Simulation summary

[HSE06] Si, Au–N complex (Au_Si–N_Si), charge +1, spin 1/2, about C1 symmetry, nucleus: Au with 3 Si at 2.42 to 2.44 Å, part of the defect, 2.42 Å from the atom with the most spin: atomic spin population (Voronoi partitioning) = 0.186 electrons, l = 0 projected spin population in the atom's PAW sphere = -0.005 electrons, local p-channel spin population (PAW-sphere projection) = 0.090 electrons, d contribution to the site's PAW-sphere spin magnetisation = 0.032 electrons
[r²SCAN on HSE06 geometries] 4H-SiC, Co incorporated on the Si sublattice (Co_Si), 4H polytype, charge 0, spin 1/2, on the hexagonal site of Si, about Cs symmetry, nucleus: Co with 4 C at 1.92 to 1.96 Å, part of the defect and with the most spin (remark: may be spin-contaminated): atomic spin population (Voronoi partitioning) = 0.862 electrons
[PBEsol on HSE06 geometries] alpha-quartz SiO2, interstitial Fe atom (Fe_i), charge +1, spin 3/2, about C2 symmetry, nucleus: Si with 4 O at 1.60 to 1.65 Å, 2.94 Å from the atom with the most spin, mean of 2 alike: atomic spin population (Voronoi partitioning) = -0.003 electrons
[PBEsol on HSE06 geometries] InP, P vacancy (V_P), charge +2, spin 1/2, about C3v symmetry, nucleus: In with 3 P at 2.51 Å, with the most spin, mean of 3 alike (remark: this charge is never the stable one): atomic spin population (Voronoi partitioning) = 0.157 electrons
[r²SCAN on HSE06 geometries] monoclinic HfO2 (P21/c), Mo on Hf's site, charge 0, spin 1, about C1 symmetry, nucleus: Hf with 7 O at 2.05 to 2.25 Å, 3.42 Å from the atom with the most spin: atomic spin population (Voronoi partitioning) = 0.004 electrons
[r²SCAN on HSE06 geometries] AlN, Si incorporated on the Al sublattice (Si_Al), charge 0, spin 1/2, about Cs symmetry, nucleus: Si with 4 N at 1.80 to 1.89 Å, part of the defect and with the most spin (remark: this charge is never the stable one): atomic spin population (Voronoi partitioning) = 0.226 electrons
[HSE06] rutile SnO2 (P42/mnm, No. 136), Ti incorporated on the Sn sublattice (Ti_Sn), charge +1, spin 1/2, about C2v symmetry, nucleus: Sn with 6 O at 2.06 to 2.09 Å, 4.2 Å from the atom with the most spin, mean of 4 alike: atomic spin population (Voronoi partitioning) = 0.000 electrons
[r²SCAN on HSE06 geometries] cubic Y2O3 (Ia-3), vacancy of O, charge -1, spin 1/2, about C1 symmetry, nucleus: Y with 5 O at 2.23 to 2.33 Å, 3.55 Å from the atom with the most spin: atomic spin population (Voronoi partitioning) = -0.037 electrons
[PBEsol on HSE06 geometries] beta-Si3N4 (P63/m), Ge on Si's site next to interstitial O, charge -1, spin 1/2, about C1 symmetry, nucleus: Si with 4 N at 1.72 to 1.75 Å, 2.98 Å from the atom with the most spin (remark: this charge is never the stable one): atomic spin population (Voronoi partitioning) = 0.001 electrons
[HSE06] sinoite (Si2N2O), O–vacancy complex (O_N–V_N), charge +1, spin 1/2, about C1 symmetry, nucleus: Si with 1 O at 1.63 Å and 1 N at 1.74 Å, 2.56 Å from the atom with the most spin (remark: this charge is never the stable one): atomic spin population (Voronoi partitioning) = 0.227 electrons, l = 0 projected spin population in the atom's PAW sphere = -0.004 electrons, local p-channel spin population (PAW-sphere projection) = 0.068 electrons, d contribution to the site's PAW-sphere spin magnetisation = 0.026 electrons
[PBEsol on HSE06 geometries] zinc-blende SiGe, Cu incorporated on the Si sublattice (Cu_Si), an ordered alloy, charge 0, spin 1/2, about Cs symmetry, nucleus: Si with 4 Ge at 2.39 to 2.41 Å, 6.04 Å from the atom with the most spin, mean of 2 alike (remark: not the lowest state that a search found; not HSE06's ground state; probably depends on the cell's size; a mean over unlike nuclei or directions; sensitive to the k-mesh): atomic spin population (Voronoi partitioning) = 0.021 electrons
[DD-PBE0 on HSE06 geometries] HfSiO4 (I41/amd), vacancy of Hf, charge -1, spin 1/2, about C1 symmetry, nucleus: Si with 4 O at 1.61 to 1.69 Å, 1.69 Å from the atom with the most spin (remark: this charge is never the stable one): atomic spin population (Voronoi partitioning) = -0.004 electrons
[r²SCAN on HSE06 geometries] HfZrO4 (Pc, No. 7), Fe incorporated on the Hf sublattice (Fe_Hf), polar orthorhombic phase, Hf and Zr in alternate (001) planes, charge -1, spin 5/2, about C1 symmetry, nucleus: Fe with 6 O at 1.97 to 2.23 Å, part of the defect and with the most spin: atomic spin population (Voronoi partitioning) = 4.196 electrons